Computed values

formula, space group, functional, remark, formation energy [eV per atom], lab value
KAgSiO3, C2/c, r2SCAN, -, -1.9, -
Li2S3, Cmc21, PBE, doubtful: it includes the strain energy of another functional's geometry, -0.7, -
geikielite (MgTiO3), "R-3, No. 148", SevenNet-l3i5 (machine-learned potential), -, -3.0, "formation enthalpy = -1572.8 kJ/mol, or -3.2602 eV/atom (geikelite, 298.15 K)"
BiSb, "R3m, No. 160", LAK, doubtful: it includes the strain energy of another functional's geometry, 0.0, -